tetragonal AlCrTaO$_6$ (P4$_2$nm) by r2SCAN -> magnitude of the Cr spin magnetic moment with spin-orbit coupling 1.73 μ_B, net spin moment μ$_S$ from a spin-orbit calculation 2.00 μB per formula unit
M'-LuTaO4 (P2/c), (11-1) surface, ending in O over O, O and TaO, from the bulk band edges by r2SCAN -> ionisation energy 7.71 eV
orthorhombic InAl$_4$Sb$_5$ (110) surface (Imm2), a half layer of In termination above Sb by r²SCAN+rVV10 -> γ$_{surf}$ 0.85 J m⁻²
η-AuSn4 (Ccce), dilute Ca solute by r2SCAN (remark: it replaces Sn) -> dissolution enthalpy under solute-saturated conditions 0.41 eV, volume change ΔV 4.3 Å³ per solute atom
sinoite (Si$_2$N$_2$O), $\mathrm{N_{O}}$–$\mathrm{Al_{Si}}$ center by r2SCAN -> E(d = 3.34 Å) − E(nearest pair) for q = -2 (lowest found) -1.00 eV, E(d = 3.69 Å) − E(nearest pair) for q = -2 (lowest found) -1.05 eV, E(d = 3.76 Å) − E(nearest pair) for q = -2 (lowest found) -1.06 eV, E(d = 4.0 Å) − E(nearest pair) for q = -2 (lowest found) -1.07 eV
monoclinic HfZrO$_4$ (Pc), $\mathrm{Si_{Hf}}$–$\mathrm{Ga_{Hf}}$ center, ordered alloy by HSE06 (remark: the host may rearrange around Ga_Hf–Si_Hf(+1)) -> total magnetic moment in charge state +1 2 μ_B
garnet Y$_3$Al$_5$O$_{12}$ (Ia$\bar{3}$d), diffusion of interstitial La, charge state +3 by r2SCAN (remark: r2SCAN's barrier changed by -0.34 eV from the smaller supercell to the larger, so it may not be converged in the cell's size; In r2SCAN a form with the displaced host atom further from the guest, or the host further rearranged, lies up to 0.4 eV below the lowest compact form) -> migration barrier for 3D percolation 1.79 eV
orthorhombic Ag$_2$SnTe$_2$Se (Cmc2$_1$), $\mathrm{V_{Ag}}$, Δμ at the growth limit of lowest defect ΔH$_f$ by r²SCAN+rVV10 with HSE06 band edges -> defect formation energy at the valence band maximum (q = 0) 0.49 eV, defect formation energy at the valence band maximum (q = -1) 0.57 eV
β-Ga2O3 (C2/m), Be on Ga's site next to Ge on Ga's site by PBE0 -> (+1/0) donor level above the valence band 1.24 eV
ferroelectric orthorhombic HfO$_2$, $\mathrm{V_{Hf}}$–$\mathrm{Si_{Hf}}$ center by PBE0 (remark: the host may rearrange around Si_Hf–v_Hf(0); v_Hf(0) can rearrange into a lower defect; the host may rearrange around v_Hf(0); v_Hf can rearrange into a lower defect) -> E$_b$ for ($\mathrm{Si_{Hf}}$–$\mathrm{V_{Hf}}$)$^{0}$ formed from $\mathrm{Si_{Hf}}^{0}$ + $\mathrm{V_{Hf}}^{0}$ (isolated defects minus complex) 1.29 eV
anti-CdI2-type Ta$_2$C (01$\bar{1}$1) surface, Ta termination above C by r2SCAN -> perpendicular relaxation of the outermost tantalum atoms away from the slab's central plane -0.13 Å
triclinic Sb$_2$S$_3$ (P$\bar{1}$), $\mathrm{Sn_{Sb}}$, 2i site at (0.39, 0.37, 0.83), under the growth conditions most favorable for the defect by r²SCAN+rVV10 with HSE06 band edges -> formation energy with the Fermi level at midgap 0.80 eV
YF3 (Pnma), Ag migration by the interstitial mechanism, orthorhombic, charge 0, unpaired electrons: 1 by r2SCAN -> migration barrier along [0 1 0] 0.59 eV, migration barrier ΔE$_m$ in all three dimensions (upper limit) 1.15 eV
θ-CuAl$_2$ (I4/mcm), dilute Ti impurity by r2SCAN (remark: it replaces Al; with a chemical potential of 0.0 eV for the replaced atom) -> ΔH$_{sol}$ (elemental solute reference) -0.43 eV
EuPt2Si2 (P4/nmm), neutral Si vacancy, site 2b at 0.75 0.25 0.5, Si-rich by r2SCAN -> energy of formation with atoms fixed at their unrelaxed positions 1.66 eV, total magnetic moment change ΔM 0.0 μ_B
rhombohedral Sr$_2$YSbO$_6$ (10$\bar{1}$4) surface (R$\bar{3}$), O termination above O and Sr$_2$YSbO$_2$ by r2SCAN -> perpendicular relaxation of the outermost oxygen atoms away from the slab's central plane -0.34 Å